Formula; Space group; System; Theory; Remark; Result
PbBa3S4; No. 221; -; GGA-PBEsol; -; "hole mass (harmonic mean over directions) 0.217 m_e; shear modulus (Hill average) 25.92 GPa; Young's modulus (Hill average) 66.01 GPa; elastic constant C11 112.0 GPa; elastic constant C12 16.78 GPa"
Zn5Hg2CdSe8; No. 6; -; GGA-PBE; -; hole mass (harmonic mean over directions) 0.203 m_e
Hf2CaSrO6; No. 123; on the lattice of SrCaTi2O6; PW91; -; hole mass (harmonic mean over directions) 0.530 m_e
Ga2In3P5; No. 160; -4.5% biaxial strain in the (0001) plane, other dimensions held; GGA-PBEsol; -; "hole mass (harmonic mean over directions) 0.206 m_e; energy relative to the unstrained cell 56.48 meV/atom; mean in-plane stress, positive in tension -9.412 GPa"
cubic TiBaO3; -; +3.6% shear strain between [001] and [110]; GGA-PBE; -; "hole mass (harmonic mean over directions) 1.265 m_e; energy relative to the unstrained cell 6.380 meV/atom; shear stress 4.370 GPa"
scheelite-type W2LaNaO8; No. 82; -; r²SCAN+rVV10; -; hole mass (harmonic mean over directions) 2.507 m_e
Ge4SSe3; No. 6; -1% uniaxial strain along [010]; rev-vdW-DF2; doubtful; hole mass (harmonic mean over directions) 0.487 m_e
Zr2GeSiO8; No. 82; -; LDA; doubtful; hole mass (harmonic mean over directions) 1.465 m_e
h-BN; P63/mmc; -3% uniaxial strain along [11-20], other dimensions held; LDA; doubtful; hole mass (harmonic mean over directions) 0.910 m_e
HfZr4O10; I4/mmm; -2.25% biaxial strain in the (001) plane, other dimensions held; SCAN; -; hole mass (harmonic mean over directions) 0.723 m_e
VTaO5; No. 62; -3.6% biaxial strain in the (001) plane, other dimensions held; r²SCAN; doubtful; hole mass (harmonic mean over directions) 1.791 m_e
MoHfO5; No. 6; -; GGA-PBE; -; hole mass (harmonic mean over directions) 2.068 m_e
Pb8SeTe7; C2/m; -0.8% uniaxial strain along [010]; GGA-PBE; -; "hole mass (harmonic mean over directions) 0.130 m_e; energy relative to the unstrained cell 0.328 meV/atom; uniaxial stress, positive in tension -0.371 GPa"
RbTlBi2O4; C2; +2% uniaxial strain along [100]; PBE+D3(BJ); -; hole mass (harmonic mean over directions) 1.881 m_e
Pb2Se2VO8Cl; P21; at 6 GPa; r²SCAN; -; hole mass (harmonic mean over directions) 3.896 m_e
GeTiO4; No. 149; on the lattice of GeSiO4; GGA-PBEsol; -; hole mass (harmonic mean over directions) 2.478 m_e
CaBaF2Br2; No. 160; -; PBE+D3; -; hole mass (harmonic mean over directions) 1.792 m_e
ZnCd5S6; No. 146; -3% biaxial strain in the (0001) plane; PBE+D3(BJ); -; hole mass (harmonic mean over directions) 0.362 m_e
Y4Ti3SnO14; R-3m; +4.5% shear strain between [1-100] and [11-20]; r²SCAN; doubtful; hole mass (harmonic mean over directions) 0.828 m_e
W2SSeTe2; No. 156; at 0.5 GPa; LDA; -; hole mass (harmonic mean over directions) 0.943 m_e
Ga2BiLuO6; No. 164; -; r²SCAN+rVV10; -; hole mass (harmonic mean over directions) 1.540 m_e
Sc3In2Al3N8; Cm; +1.5% biaxial strain in the (010) plane; GGA-PBE; -; "hole mass (harmonic mean over directions) 0.509 m_e; energy relative to the unstrained cell 4.161 meV/atom; mean in-plane stress, positive in tension 4.058 GPa"
rock-salt NaI; -; -1% biaxial strain in the (111) plane; GGA-PBEsol; -; "hole mass (harmonic mean over directions) 0.723 m_e; energy relative to the unstrained cell 0.575 meV/atom; mean in-plane stress, positive in tension -0.278 GPa"
layered MnLi2O3; No. 12; -1.6% uniaxial strain along [010]; LDA; doubtful; hole mass (harmonic mean over directions) 3.349 m_e